Computed values

| Compound | Space group | System | Method | Remark | Result |
|---|---|---|---|---|---|
| D023 ZrAl3 | - | (001) biaxial strain, ε = +2% | PBEsol | - | density of states N(E) averaged over approximately E_F ± 0.2 eV 0.290 states/eV per atom; energy relative to the unstrained structure 10.75 meV per atom; mean in-plane stress σ_∥ (positive = tensile) 4.784 GPa |
| tetragonal SrCaTa2O6 | I-42m | - | SevenNet-0 (machine-learned potential) | - | enthalpy of formation -2.9 eV per atom |
| orthorhombic Y3BiO4Se2 | Amm2 | (010) biaxial strain, ε = +0.5% | r²SCAN | - | atomic volume 18 Å^3/atom |
| orthorhombic BaH2 | - | under uniaxial strain of +2.4% in the [100] direction, other dimensions fixed | optB88-vdW | - | energy relative to the unstrained structure 1.651 meV per atom; uniaxial stress (+ tensile, − compressive) 1.193 GPa |
| cubic CsSnBr3 | - | (110) biaxial strain, ε = +1% | r²SCAN | - | atomic volume 40 Å^3/atom |
| InBNP | R3m | - | PBEsol | doubtful: it includes the strain energy of another functional's geometry | enthalpy of formation -0.2 eV per atom |
| rocksalt LiH | - | - | GW (G0W0 from PBE) | - | theoretical E_g (direct) 4.851 eV |
| monoclinic Co4HfZrSi4 | C2/m | - | PBE+rVV10L | doubtful: it includes the strain energy of another functional's geometry | enthalpy of formation -0.8 eV per atom |